DFT (PBEsol) run on Zn6Se3Te2S in P1 finished: formation energy = -0.44 eV per atom
DFT (PBE) run on Sc₂SeTeS, two-dimensional (2D) nanosheet (remark: doubtful: it includes the strain energy of another functional's geometry) finished: formation energy = -1.54 eV per atom
r2SCAN meta-GGA run on TcNi₃ in Pm-3m (remark: doubtful) finished: formation energy = 0.11 eV per atom
MACE-MPA-0 (machine-learned potential) run on Pb₄SnSe₅ in I4/mmm finished: formation energy = -0.55 eV per atom
MACE-MPA-0 (machine-learned potential) run on HfRe2 in P63/mmc finished: formation energy = -0.40 eV per atom
DFT (PBEsol) run on SrAgNiAs₂ in I-4m2 finished: formation energy = -0.49 eV per atom
PBE+D3(BJ) run on WMoSe4 in C2/m finished: formation energy = -0.62 eV per atom
WC run on Zr2Fe in I4/mcm (remark: doubtful: it includes the strain energy of another functional's geometry) finished: formation energy = -0.14 eV per atom
MACE-MPA-0 (machine-learned potential) run on MgCdGa4O8 in R3m finished: formation energy = -2.00 eV per atom
r2SCAN+D3(BJ) run on NbW₃Se₃S₅ in Pm finished: formation energy = -0.78 eV per atom
PET-OMat-S (machine-learned potential) run on B2 RuAl in Pm-3m finished: formation energy = -0.63 eV per atom [lab value: formation enthalpy = -120 kJ/mol]
DFT (PBE) run on Co₂NiSi₆ in I4/mmm finished: formation energy = -0.46 eV per atom
DFT (PBEsol) run on Cd₂HgF₆ in Immm finished: formation energy = -1.91 eV per atom
DFT (PBEsol) run on In₃P₂As in C222₁ (remark: doubtful: it includes the strain energy of another functional's geometry) finished: formation energy = -0.20 eV per atom
PBE+D3(BJ) run on BiSb₅Se₉, two-dimensional (2D) nanosheet (remark: doubtful: it includes the strain energy of another functional's geometry) finished: formation energy = -0.21 eV per atom
DFT-LDA run on ZrSc₅VTe₂ in Amm2 finished: formation energy = -0.60 eV per atom